Simulation summary

Formula & Space group & lab value & Theory & Result \\
\hline
tetragonal SrAgO$_2$ & P4/mmm & - & r²SCAN+rVV10 & E$_{form}$ -1.72 eV atom⁻¹ \\
rhombohedral PbSb$_2$Te$_4$ & R-3m & - & r²SCAN+rVV10 & computed E$_g$^dir 0.47 eV \\
tetragonal Pt$_5$TaSi & P4/mmm & - & r²SCAN & E$_{form}$ -0.74 eV atom⁻¹ \\
tetragonal Al$_4$Ba & I4/mmm & formation enthalpy -28 kcal/mol (298 K) & r²SCAN & E$_{form}$ -0.28 eV atom⁻¹ \\